Calculated properties

| Compound | Space group | Case | Theory | Remark | Result |
|---|---|---|---|---|---|
| TS for the homogeneous vapor-phase exchange of ligands that converts RhF6 and Zn(C2H5)2 into Rh(C2H5)F5 and Zn(C2H5)F | - | quartet path, step 1 of 2 | ωB97X-D3(BJ) | - | Zn-F distance (bond that the reaction forms) 1.82 Å; Zn-F Mayer bond order (bond that the reaction forms) 0.76 |
| a-AlN | - | reaction Al-N + CH3OH → Al-OCH3 + H-N of one molecule with one Al-N bond, at one 1.9 Å bond picked for a low transition state, with the attacked Al bonded to 4 N, and the leaving N to 5 Al at angles of 85°, 96°, 104° and 133° to the bond, with the molecule beside it, before it reacts | r2SCAN+rVV10 | a learned potential made the glass; other bonds change too | distance from the attacked Al to the leaving N 2.02 Å; distance from the attacked Al to the molecule's O 2.46 Å; distance from the molecule's O to the transferred H 1.08 Å; distance from the leaving N to the transferred H 1.43 Å |
| substitutional Hf at the W site 1.2 Å below the Si-terminated (112) surface of tetragonal WSi2 | - | - | rev-vdW-DF2 | - | distance from Hf to the nearest W 3.35 Å |
| GaN | - | Ta at an interstitial site, N↑ − N↓ equivalent to 1 μB at q = +2 and 0 μB at q = +1, higher-lying local minimum at q = +1 | DD-r2SCAN | the same atoms are lower as another defect; a lower electronic state was found; such values missed their lab check | vertical photoionization energy (electron release from charge +1) 0.88 eV; vertical emission energy if radiative (hole capture at charge +1) 2.82 eV |
| Nb-doped MgZnO2 (Pmc2₁), 6.25% Nb_Mg, 1.3×10²¹ cm⁻³ | - | ordered alloy supercell, periodic charge-neutral doping, pristine r2SCAN lattice constants, SOC not included | TASK on r2SCAN geometries | not checked against measurements | theoretical mean energy of the majority-spin Nb d level in the gap (above the valence band edge) 3.33 eV; theoretical bottom of the majority-spin Nb d level in the gap (above the valence band edge) 3.32 eV; theoretical top of the majority-spin Nb d level in the gap (above the valence band edge) 3.34 eV; filling of the majority-spin Nb d level in the gap 100 %; share on Nb of the majority-spin Nb d level in the gap 80 % |
| H3PO4-induced Si–O bond rupture in aqueous solution for the borosilicate glass model SiF3-OB(OH)2 | - | explicit solvation by 3 further H2O, 1 mol dm⁻³ etchant, by an associative mechanism | r2SCAN-D4/SMD//B3LYP-D4 | this method missed its lab check | Gibbs energy of the product complex relative to the separated reactants (25 °C) 0.6 kJ/mol |
| amorphous InGaZnO4 with 6.9 OH per nm² | - | band of the Ga-O stretch of OH bonded to Ga (the higher in wavenumber of 2 such; one mode per cell) at the reacting site before the step O-H* + MoO2Cl2 → O-MoO2Cl* + HCl, 1.2 nm² cell | GGA-PBEsol | such values missed their lab check in r2SCAN+rVV10; one small patch, and a learned potential made the glass | harmonic wavenumber 669 cm-1 |
| monoclinic ZrO2 | P2_1/c, #14 | Al–N defect pair (Al(Zr)–N(O)), charge +2, at a 3-fold site of O, C1 symmetry, atom: the defect's N, with 2 O, 1 Al and 1 Zr as neighbours | r²SCAN | - | on-site force constant (stiffest axis, with all other atoms held) 33.7 eV/Å²; on-site force constant (middle axis, with all other atoms held) 18.8 eV/Å²; on-site force constant (softest axis, with all other atoms held) 15.2 eV/Å² |
| 4H-SiC | - | Mg–O defect pair (Mg(Si)–O(C)), 4H phase, S = 1/2 center at the C h site and Si k site, net charge -1 e, local symmetry close to Cs | PBEsol on HSE06 geometries | - | net spin on all the C atoms 0.30 electrons; net spin on all the Mg atoms 0.00 electrons; net spin on all the O atoms 0.03 electrons; net spin on all the Si atoms 0.67 electrons |
| amorphous Ga-Zn-O with Ga:Zn = 1:1 | - | Zn atom (neighbours O at 1.92, 1.94 and 2.08 Å; H at 1.59 Å; nearest metal Zn at 2.83 Å; 1.59 Å from the defect) at interstitial H (charge -1; as H on metal; nearest metals Zn at 1.6 Å, Zn at 1.8 Å, Ga at 3.1 Å, Ga at 3.1 Å and Zn at 3.3 Å) | LAK on r2SCAN geometries | such values missed their lab check; a learned potential made the glass; usually not the lowest form at this charge; the sign means little, as η is near 1 | quadrupole coupling C_Q of ⁶⁷Zn 18.8 MHz; field-gradient asymmetry η 0.90 |
| amorphous HfO2 with 6.7 OH per nm² | - | Si atom (bonded to 4 Br, and to 2 O of the surface) of intact adsorbed SiBr4, coverage 0.84 per nm² | r2SCAN ΔSCF on r2SCAN+rVV10 geometries | its lab check passed, but had no case like this; one small patch, and a learned potential made the glass; at best metastable, as a reacted form is lower | core-level Si 2p3/2 binding energy (from the vacuum level of the adsorbate-free surface, calibrated to one measured line) 107.44 eV |
| reaction Ir(MeCp)(cod)* + O* → Ir(MeCp)* + cyclo[CH(O)CH2CH2CHCHCH2CH2CH]* on Ir(111) precovered with 5.0 O per nm² | - | 1.61 nm² cell, cod: 1,5-cyclooctadiene | harmonic transition-state theory on rev-vdW-DF2 | this method missed its lab check on clean surfaces' barriers; DFT didn't follow the whole path; may be too fast, as any rise to the separated fragments isn't counted | log10 of the forward rate constant in s⁻¹ (200 °C, per site at unit coverages) -9.7; log10 of the forward rate constant in s⁻¹ (300 °C, per site at unit coverages) -5.4; log10 of the forward rate constant in s⁻¹ (400 °C, per site at unit coverages) -2.4 |
| cubic In2O3 (Ia-3) doped with 1.9×10²¹ cm⁻³ P (6.25% of the In sites) | - | neutral dopant in a periodic supercell, site coordinated by 6 O, undoped r2SCAN lattice parameters, site symmetry 2, without SOC | r²SCAN | the same calculation in HSE06 missed its lab check; the host is distorted throughout the cell | theoretical change in the band gap on doping (between the host-like band edges) -0.066 eV |
| reconstructed F-terminated a-SiO2 surface | - | one impact of a neutral 25 eV Ar atom, impinging along the normal, aimed 0.1 Å from the highest Si, with the line 0.89 Å from an F atom 0.8 Å over the top and 0.10 Å from an Si atom 0.4 Å under the top, surface at 0 K, depths below the host's highest atom (above it negative) | r2SCAN molecular dynamics | one trajectory, not a mean; a learned potential made the glass | kinetic energy of the projectile (at 42.8 fs) 1.88 eV; kinetic energy of the projectile (at 62.5 fs) 2.66 eV; kinetic energy of the projectile (at 80.1 fs) 2.92 eV; kinetic energy of the projectile (at 97.7 fs) 2.92 eV |
| 6-layer MoS2 in AbA BcB AbA CaC AbA BcB stacking | - | bottom-up stacking notation, uppercase anions | r2SCAN+rVV10 | not checked against measurements | mean electrostatic potential at layer 5's atoms minus layer 4's (from the bottom) -55.6 mV; electron transfer upward from layer 4 to layer 5 1.78 ×10¹² cm⁻²; mean electrostatic potential at layer 6's atoms minus layer 5's (from the bottom) -62.3 mV; electron transfer upward from layer 5 to layer 6 1.82 ×10¹² cm⁻² |
| monoclinic (P21/c) Hf0.5Zr0.5O2 where Sc occupies 3.12% of the cation sites and F occupies 1.56% of the anion sites | - | σ = 0, single SQS configuration, Zr16Hf15ScO63F | DFT-LDA | - | mean static permittivity (at fixed strain) 18.3; lowest principal static permittivity (at fixed strain) 15.0; middle principal static permittivity (at fixed strain) 19.0; highest principal static permittivity (at fixed strain) 20.8 |